Simulation summary

formula	space group	system	method	remark	result
vanadium aluminum carbide (V2AlC)	P6_3/mmc, #194	Cu-for-vanadium substitution	DFT (r2SCAN)	not checked against measurements	defect formation energy of dissolved Cu, chemical potentials fixed by bulk Cu and bulk V 2.53 eV
dititanium nitride (Ti2N)	P4_2/mnm, #136	one O atom captured by the Ti monovacancy, O next to 5 Ti and 2 N, including the vacancy's formation, O taken from O2 gas, removed Ti referred to the pure element	RPBE on rescaled r²SCAN geometries	not checked against measurements	dissolution energy neglecting zero-point vibrations -0.48 eV; solution energy with zero-point vibrational energy (ZPVE) evaluated at the r2SCAN level -0.45 eV
molybdenum mononitride (MoN)	Pnma, #62	Cu-for-Mo substitution	optB86b-vdW on r²SCAN geometries	not checked against measurements; the perfect host can distort, which makes this less sure	defect formation energy of dissolved Cu, chemical potentials fixed by bulk Cu and bulk Mo 2.06 eV
Ta4N3	I4/mmm	Ni on Ta's site, an ordered alloy, the lowest of the inequivalent sites, rich limits set by the pure elements or spontaneous vacancies, ignoring other compounds	RPBE on r²SCAN geometries	not checked against measurements	heat of solution of bulk nickel at the Ta-rich limit 0.89 eV; heat of solution of bulk nickel at the N-rich limit 0.81 eV
amorphous hydrogenated silicon carbonitride (a-SiCN:H) containing 39 at.% hydrogen (Si36N22C28H54 model)	-	one triplet O2 molecule, at one cell's lowest site, centred 2.31 Å from the nearest atom of the undisturbed glass, closest contact O to H 2.39 Å	PBE0-D3(BJ) on r²SCAN+rVV10 geometries	not checked against measurements; the glass is a bond-switching model; the search can miss sites where the gas takes an electron or reacts	energy of solution from the gas phase (negative if energetically favourable) -0.10 eV
molybdenum interstitial in amorphous HfSiO4	-	charge +2, Fermi level at mid-gap, mean over cells' lowest sites	r²SCAN+rVV10 on r²SCAN geometries	not checked against measurements; a learned potential made the glass	dissolution energy relative to bulk Mo 1.70 eV; solution energy (atomic Mo reference) -4.29 eV
molybdenum interstitial in amorphous Al2O3	-	charge +4, Fermi level at mid-gap, mean over cells' lowest sites	PBEsol on r²SCAN geometries	not checked against measurements; a learned potential made the glass; this method may prefer other sites	dissolution energy relative to bulk Mo 3.28 eV; solution energy (atomic Mo reference) -3.84 eV
added Al atom in a-SiCN:H (H content 39 at.%)	-	charge +2, Fermi level at mid-gap, mean over cells' lowest sites	DD-PBE0 on r²SCAN geometries	not checked against measurements; the glass is a bond-switching model; charge or spin leaves the guest in some cells; an electronic state is unsure; the glass settled further in some cells	solution energy (atomic Al reference) -0.68 eV
niobium trialuminide (NbAl3)	I4/mmm, #139	O interstitial, most stable site, O next to 5 Al and 1 Nb, O taken from O2 gas	RPBE on rescaled r²SCAN geometries	not checked against measurements	dissolution energy neglecting zero-point vibrations -1.08 eV; solution energy with zero-point vibrational energy (ZPVE) evaluated at the r2SCAN level -1.07 eV
amorphous Si4O5N2	-	one Xe atom, at one cell's lowest site, centred 2.58 Å from the nearest atom of the undisturbed glass, closest contact Xe to O 2.91 Å	rev-vdW-DF2 on r²SCAN+rVV10 geometries	not checked against measurements; a learned potential made the glass	energy of solution from the gas phase (negative if energetically favourable) 0.71 eV
Co	P63/mmc	interstitial N, ferromagnetic, most stable site, N next to 6 Co, N taken from N2 gas	PBEsol on rescaled RPBE geometries	the same calculation in RPBE missed its lab check on heats of solution	dissolution energy neglecting zero-point vibrations 0.11 eV; ZPE-corrected solution energy (ZPE from RPBE) 0.13 eV
borophosphosilicate glass (BPSG) with 3 B and 2 P atoms per 14 Si atoms (Si28B6P4O75 cell)	-	one HCl molecule, at one cell's lowest site, centred 3.07 Å from the nearest atom of the undisturbed glass, closest contact H to O 1.88 Å	PBE0-D3(BJ) on r²SCAN+rVV10 geometries	not checked against measurements; the glass is a bond-switching model; for the intact gas, which may also react with the glass	energy of solution from the gas phase (negative if energetically favourable) -0.40 eV
organosilicate glass (SiCOH) with CH2 as a quarter of its bridges (modelled as Si32C16O48H32)	-	one H2O molecule, at one cell's lowest site, centred 2.22 Å from the nearest atom of the undisturbed glass, closest contact H to O 1.92 Å	r²SCAN on r²SCAN+rVV10 geometries	not checked against measurements; the glass is a bond-switching model	energy of solution from the gas phase (negative if energetically favourable) -0.40 eV
SiO2 with an amorphous structure	-	one Cl2 molecule, at one cell's lowest site, centred 3.34 Å from the nearest atom of the undisturbed glass, closest contact Cl to O 2.79 Å	PBE0-D3(BJ) on r²SCAN+rVV10 geometries	not checked against measurements; a learned potential made the glass	energy of solution from the gas phase (negative if energetically favourable) -0.58 eV
IrAl	Pm-3m, #221	one P atom captured by the Al monovacancy, P next to 8 Ir and 6 Al, including the vacancy's formation, P taken from P2 gas, removed Al referred to the pure element	RPBE on rescaled r²SCAN geometries	not checked against measurements; the real crystal is probably full of vacancies, unlike this ideal one	dissolution energy neglecting zero-point vibrations 2.62 eV; solution energy with zero-point vibrational energy (ZPVE) evaluated at the r2SCAN level 2.63 eV
added Bi atom in a-SiCN:H (H content 39 at.%)	-	charge -1, Fermi level at mid-gap, mean over cells' lowest sites	HSE06 on r²SCAN geometries	not checked against measurements; the glass is a bond-switching model	solution energy (atomic Bi reference) -0.04 eV
nickel (Ni)	Fm-3m, #225	F interstitial, ferromagnetic, most stable site, F next to 4 Ni, F taken from HF with release of H2	RPBE	not checked against measurements	dissolution energy neglecting zero-point vibrations 4.36 eV; ZPE-corrected solution energy 4.33 eV
an extra Ge atom in hydrogenated amorphous silicon carbonitride (SiCN:H) with 39% H	-	charge 0, mean over cells' lowest sites	DFT (r2SCAN)	not checked against measurements; the glass is a bond-switching model	dissolution energy relative to bulk Ge 1.21 eV; solution energy (atomic Ge reference) -2.67 eV
molybdenum interstitial in amorphous GeSe2	-	charge +1, Fermi level at mid-gap, mean over cells' lowest sites	DFT (r2SCAN)	not checked against measurements; a learned potential made the glass; the guest binds to a flaw of the glass in some cells; the glass settled further in some cells	dissolution energy relative to bulk Mo 0.12 eV; solution energy (atomic Mo reference) -5.50 eV
iridium interstitial in amorphous Ru50Ta50	-	relaxed from the largest voids, mean over sites	RPBE on r²SCAN geometries	not checked against measurements; a learned potential made the glass	dissolution energy relative to bulk Ir -0.20 eV; saddle-point energy of the lowest-barrier hop relative to bulk Ir 0.75 eV
TiN	Fm-3m	Al on Ti's site	RPBE on r²SCAN geometries	not checked against measurements	defect formation energy of dissolved Al, chemical potentials fixed by bulk Al and bulk Ti 1.58 eV
pentatitanium trisilicide (Ti5Si3)	P6_3/mcm, #193	Cu interstitial	DFT (r2SCAN)	not checked against measurements	dissolution energy of Cu, referenced to bulk Cu 1.38 eV
tungsten disilicide (WSi2)	I4/mmm, #139	Cu interstitial	PBEsol on r²SCAN geometries	not checked against measurements; may not be converged with the cell's size	dissolution energy of Cu, referenced to bulk Cu 3.44 eV
iridium (Ir)	Fm-3m, #225	substitutional Fe impurity	RPBE on r²SCAN geometries	not checked against measurements	dissolution energy of Fe, referenced to bulk Fe -0.37 eV
ruthenium aluminide (RuAl)	Pm-3m, #221	one C atom captured by the Ru monovacancy, C next to 2 Al and 3 Ru, including the vacancy's formation, C taken from CH4 with release of H2, removed Ru referred to the pure element	r²SCAN+rVV10 on rescaled r²SCAN geometries	not checked against measurements; a site further from the vacancy may bind it more	dissolution energy neglecting zero-point vibrations 4.30 eV; solution energy with zero-point vibrational energy (ZPVE) evaluated at the r2SCAN level 3.76 eV
extra ruthenium atom in phosphosilicate glass with a 1:8 P-to-Si ratio	-	charge -1, Fermi level at mid-gap, mean over cells' lowest sites	HSE06 on r²SCAN geometries	not checked against measurements; the glass is a bond-switching model	solution energy (atomic Ru reference) 0.16 eV
added indium atom in amorphous SiO2 of low density	-	charge +2, Fermi level at mid-gap, mean over cells' lowest sites	DFT (r2SCAN)	not checked against measurements; the glass is a bond-switching model	dissolution energy relative to bulk In 4.09 eV; solution energy (atomic In reference) 1.70 eV
HfSiO4 with an amorphous structure	-	one He atom, at one cell's lowest site, centred 2.76 Å from the nearest atom of the undisturbed glass, closest contact He to O 2.76 Å	r²SCAN+rVV10	not checked against measurements; a learned potential made the glass	energy of solution from the gas phase (negative if energetically favourable) -0.03 eV; zero-point energy correction to the solution energy 0.02 eV
AlN with an amorphous structure	-	one H2O molecule, at one cell's lowest site, centred 2.11 Å from the nearest atom of the undisturbed glass, closest contact H to N 1.39 Å	rev-vdW-DF2 on r²SCAN+rVV10 geometries	not checked against measurements; a learned potential made the glass; for the intact gas, which may also react with the glass	energy of solution from the gas phase (negative if energetically favourable) 0.84 eV
tantalum nitride (TaN)	P-6m2, #187	one O atom captured by the Ta monovacancy, O next to 2 Ta and 4 N, including the vacancy's formation, O taken from H2O with release of H2, removed Ta referred to the pure element	RPBE on rescaled r²SCAN geometries	not checked against measurements	dissolution energy neglecting zero-point vibrations 4.83 eV; solution energy with zero-point vibrational energy (ZPVE) evaluated at the r2SCAN level 4.65 eV
extra bismuth atom in fluorosilicate glass (SiOF) with F content of 7%	-	charge +3, Fermi level at mid-gap, mean over cells' lowest sites	DD-PBE0 on r²SCAN geometries	not checked against measurements; the glass is a bond-switching model	solution energy (atomic Bi reference) 4.15 eV
cobalt disilicide (CoSi2)	Fm-3m, #225	Pt-for-Co substitution	RPBE on r²SCAN geometries	not checked against measurements	defect formation energy of dissolved Pt, chemical potentials fixed by bulk Pt and bulk Co -0.01 eV